1. an O vacancy with added 2 H near the interface of amorphous HfO2 on amorphous SiO2, 0.8 Å into the amorphous SiO2 from interface 1: DFT (r2SCAN) (remark: one site in one model; not checked against measurements) total binding energy with respect to 2 isolated H atoms (positive = stable), with the charge state held at +1 4.11 eV, total binding energy with respect to 2 isolated H atoms (positive = stable), with the charge state held at 0 4.27 eV, Eb relative to 2 free H atoms (positive if bound), EF at midgap of a-HfO2 4.27 eV, total detachment energy of 2 H to free atoms, Fermi level at the conduction band edge of amorphous HfO2 4.27 eV
2. complex of one oxygen vacancy and 2 hydrogen atoms near the a-Al2O3/a-SiO2 interface, a-SiO2 side of interface 1, d = 0.5 Å: DFT (r2SCAN) (remark: one site in one model; a lower state of another sort isn't counted; includes a wider rearrangement of the stack; not checked against measurements) total binding energy with respect to 2 isolated H atoms (positive = stable), with the charge state held at +2 6.68 eV
3. Ga vacancy-2H complex in the near-interface region of Al2O3 on GaN(0001), distance from interface 1 3.4 Å, within GaN, (0001) Ga-face in contact with Al2O3: DFT (r2SCAN) (remark: one site in one model; the defect moves or rebonds away from this site; includes a wider rearrangement of the stack; not checked against measurements) total binding energy with respect to 2 isolated H atoms (positive = stable), with the charge state held at +4 7.41 eV, total binding energy with respect to 2 isolated H atoms (positive = stable), with the charge state held at +3 7.51 eV, total binding energy with respect to 2 isolated H atoms (positive = stable), with the charge state held at +2 7.96 eV, total binding energy with respect to 2 isolated H atoms (positive = stable), with the charge state held at +1 9.21 eV, energy to remove 2 H atoms to the free-atom limit, Fermi level at the top of the GaN valence band 7.51 eV, Eb(2 H), free-atom reference, positive if bound, EF = E_VBM + Eg/2 of GaN 9.67 eV
4. complex of one oxygen vacancy and 2 hydrogen atoms near the a-SiO2/a-InGaZnO4 interface, a-InGaZnO4 side of interface 2, d = 3.1 Å: DFT (r2SCAN) (remark: one site in one model; a lower structure may be missing; not checked against measurements) total binding energy with respect to 2 isolated H atoms (positive = stable), with the charge state held at +2 5.86 eV
5. O vacancy with 2 H atoms added near the interface between HfSiO4 and Si(001), located 0.4 Å into the amorphous HfSiO4 film from interface 1, the upper (001) silicon surface: HISS (remark: one site in one model; the passivant doesn't stay bonded at the defect; not checked against measurements) total binding energy with respect to 2 isolated H atoms (positive = stable), with the charge state held at 0 4.50 eV, E_bind (positive = bound) referenced to 2 H atoms in vacuum, EF = EC of Si 4.50 eV
6. complex of one oxygen vacancy and 2 hydrogen atoms near the a-HfO2/a-Al2O3 interface, a-Al2O3 side of interface 1, d = 0.1 Å: hybrid DFT (HSE06) (remark: one site in one model; a lower structure may be missing; the passivant doesn't stay bonded at the defect; includes a wider rearrangement of the stack; not checked against measurements) energy required to remove 2 H as free atoms, with EF at the VBM of amorphous HfO2 10.70 eV, Eb relative to 2 free H atoms (positive if bound), EF at midgap of a-HfO2 5.15 eV
7. an S vacancy with added 2 H near the interface of amorphous SiO2 on monolayer MoS2, 1.5 Å into the monolayer MoS2 from interface 1: HISS (remark: one site in one model; a broken-symmetry spin state; not checked against measurements) total binding energy with respect to 2 isolated H atoms (positive = stable), with the charge state held at -1 4.82 eV
8. C vacancy with added 2 H near the interface of nitrided SiO2 on the polar faces of 4H-SiC, 3.8 Å into 4H-SiC from interface 1, Si face (0001) of 4H-SiC against nitrided SiO2: DFT (r2SCAN) (remark: one site in one model; not checked against measurements) total binding energy with respect to 2 isolated H atoms (positive = stable), with the charge state held at +2 4.96 eV, total binding energy with respect to 2 isolated H atoms (positive = stable), with the charge state held at +1 4.94 eV, total binding energy with respect to 2 isolated H atoms (positive = stable), with the charge state held at 0 4.96 eV, total binding energy with respect to 2 isolated H atoms (positive = stable), with the charge state held at -1 4.60 eV, total binding energy with respect to 2 isolated H atoms (positive = stable), with the charge state held at -2 4.08 eV, binding energy (positive if bound) relative to 2 free H atoms (Fermi level at the VBM of 4H-SiC) 4.96 eV
9. N vacancy with 2 H atoms added near the interface between Si3N4 and Si(001), a-Si3N4 side of interface 1, d = 3.7 Å: DFT (r2SCAN) (remark: one site in one model; the defect moves or rebonds away from this site; not checked against measurements) total binding energy with respect to 2 isolated H atoms (positive = stable), with the charge state held at -1 5.21 eV, E_bind (positive = bound) referenced to 2 H atoms in vacuum, EF = EC of Si 5.21 eV
10. Si vacancy plus 2 H near the interface of SiO2 on Si0.75Ge0.25(001) pseudomorphic to Si, 3.5 Å deep in Si0.75Ge0.25, measured from interface 1: hybrid DFT (HSE06) (remark: one site in one model; a nearby site is lower; a lower state of another sort isn't counted; includes a wider rearrangement of the stack; not checked against measurements) total binding energy with respect to 2 isolated H atoms (positive = stable), with the charge state held at 0 6.13 eV, total binding energy with respect to 2 isolated H atoms (positive = stable), with the charge state held at -1 5.91 eV, energy to remove 2 H atoms to the free-atom limit, Fermi level at the top of the Si0.75Ge0.25 valence band 6.13 eV, Eb(2 H), free-atom reference, positive if bound, EF = E_VBM + Eg/2 of Si0.75Ge0.25 6.10 eV
11. complex of one oxygen vacancy and 2 hydrogen atoms near the interface of Al2SiO5 on GaN(0001), 0.8 Å deep in a-Al2SiO5 on Ga-face GaN (0001), interface 1: HISS (remark: one site in one model; a lower structure may be missing; not checked against measurements) total binding energy with respect to 2 isolated H atoms (positive = stable), with the charge state held at +2 6.06 eV, Eb(2 H), free-atom reference, positive if bound, EF = E_VBM + Eg/2 of GaN 6.06 eV
12. O-vacancy–2H complex near the interface of an amorphous HfO2 overlayer on monolayer WS2, a-HfO2 side of interface 1, d = 1.1 Å: HISS (remark: one site in one model; the defect moves or rebonds away from this site; a lower structure may be missing; the passivant doesn't stay bonded at the defect; not checked against measurements) binding energy (positive if bound) relative to 2 free H atoms (Fermi level at the VBM of monolayer WS2) 7.92 eV, binding energy (positive if bound) relative to 2 free H atoms (Fermi level at mid-gap of monolayer WS2) 5.77 eV
13. N vacancy with added 2 H near the interface of pseudomorphic Al0.25Ga0.75N on GaN(0001), 1.0 Å into the Al0.25Ga0.75N from interface 1, the Ga face, (0001), of GaN against Al0.25Ga0.75N: HISS (remark: one site in one model; not checked against measurements) total binding energy with respect to 2 isolated H atoms (positive = stable), with the charge state held at +3 5.26 eV, total binding energy with respect to 2 isolated H atoms (positive = stable), with the charge state held at +2 3.45 eV, total binding energy with respect to 2 isolated H atoms (positive = stable), with the charge state held at +1 4.31 eV, total binding energy with respect to 2 isolated H atoms (positive = stable), with the charge state held at 0 4.03 eV, total binding energy with respect to 2 isolated H atoms (positive = stable), with the charge state held at -1 3.97 eV, energy to remove 2 H atoms to the free-atom limit, Fermi level at the top of the GaN valence band 5.26 eV
14. an O vacancy with added 2 H near the interface of Al2O3 on Ga-terminated GaAs(001), 0.1 Å into the amorphous Al2O3 from interface 1, the upper cation-terminated (001) face of GaAs against Al2O3: HISS (remark: one site in one model; includes a wider rearrangement of the stack; a lower structure may be missing; the passivant doesn't stay bonded at the defect; not checked against measurements) energy to remove 2 H atoms to the free-atom limit, Fermi level at the top of the GaAs valence band 4.74 eV